Compound & Symmetry & Theory & ⟨d⟩ from the Nb site to its 4 NNs [Å] \\
\hline
Mg4NbVAs6 & Cm, #8 & r²SCAN & 2.504 \\
Rb4NbO4 & C2/m, #12 & r²SCAN & 1.945 \\
nickel niobate & C2/m, #12 & GGA-PBEsol & 1.891 \\
Zr3Nb3C4 & C2 & r²SCAN & 2.250 \\